Calculated properties

HfS₃ (hafnium trisulfide) [P2₁/m], +3% uniaxial strain along [100] by r2SCAN+D3(BJ) -> mean electron effective mass 0.64 electron masses
Sn₃Ge₆Si₅ [R3m] by DFT (PBEsol) -> calculated band gap 0.00 eV
Cs₂O (caesium oxide) [R3̄m], on the lattice of Rb2O by DFT (PBEsol) -> elastic constant C33 17.36 GPa, elastic constant C44 4.06 GPa, Poisson's ratio (Hill average) 0.342, longitudinal speed of sound in a polycrystal 2.069 km/s, transverse speed of sound in a polycrystal 1.014 km/s, elastic Debye temperature 107.3 K
Zr₆SiSb₂ [P6̄2m] by r2SCAN+D3(BJ)+SOC -> formation energy -0.86 eV per atom
HfSi5N8 [I-4], +3% biaxial strain in the (001) plane by GFN1-xTB (tight binding) -> volume 11.3 Å³ per atom
Hf8Ru3Pt [P4/mmm] by DFT (PBEsol) -> formation energy -0.52 eV per atom
C₂N₂S₂Se [Pnma] by HSE06+D3(BJ) -> calculated band gap 3.31 eV
Pd₃Zn [Fm3̄m] by DFT-LDA -> volume 13.9 Å³ per atom
CaBi4O6Br2 [I4/mmm] by rVV10 -> calculated band gap 0.00 eV
Ba₂CuSi₂O₇ [P4̄2₁m] by HSE06 hybrid DFT -> net magnetic moment 0.08 μB per atom
wurtzite InN [P63mc] by r2SCAN meta-GGA -> bulk modulus 139 GPa [lab value: bulk modulus = 125 GPa (wurtzite, X-ray diffraction)]
K₂ScInO₄ [P6̄m2], -1% biaxial strain in the (0001) plane by PET-OMat-S (machine-learned potential) -> volume 14.3 Å³ per atom
Y₃ScIn₄ [Im3̄m], on the lattice of Y3ScAl4 by r2SCAN-L -> density of states within about 0.2 eV of the Fermi level 0.394 states/eV per atom
TaTi₃C₂Si₂ [Pmm2] by DFT-LDA -> calculated band gap 0.00 eV
ordered W₀.₀₆₂₅Mo₀.₉₃₇₅ [Pm3̄m] by HSE06 hybrid DFT -> density of states within about 0.4 eV of the Fermi level 0.478 states/eV per atom
GeP [Cmc21], on the lattice of SiP by rev-vdW-DF2 -> mean electron effective mass 0.35 electron masses
Hg₇Cu [I4/mmm] by LDA (VWN) -> density of states within about 0.2 eV of the Fermi level 0.336 states/eV per atom
keatite (silicon dioxide), +0.75% uniaxial strain along [001] by r2SCAN meta-GGA -> mean electron effective mass 0.53 electron masses [lab value: SiO2 (amorphous): electron mass = 0.5 m_e (film, tunnelling effective mass, thermally grown thin oxide, Fowler-Nordheim tunnelling)]
Zr4C3O [R-3m] by HSE06 hybrid DFT -> volume 12.7 Å³ per atom
SrCaRuH6 [F-43m] by SCAN -> mean electron effective mass 0.72 electron masses
Cu₄Ge₂SeSTe₄ [Cm] by r2SCAN meta-GGA -> density of states within about 0.4 eV of the Fermi level 0.285 states/eV per atom
ScMnNS [P4/mmm] by r2SCAN meta-GGA -> volume 14.1 Å³ per atom
YPd₂Bi [P4/mmm], P4/mmm order with 33% unlike pairs by r2SCAN meta-GGA (remark: doubtful) -> density of states within about 0.4 eV of the Fermi level 0.497 states/eV per atom
CuHg₂GaTe₄ [I4̄2m] by PET-OMat-S (machine-learned potential) -> shear modulus (Hill average) 16.82 GPa, Young's modulus (Hill average) 44.12 GPa, elastic constant C11 52.69 GPa, elastic constant C12 30.87 GPa, elastic constant C13 33.15 GPa, elastic constant C33 51.68 GPa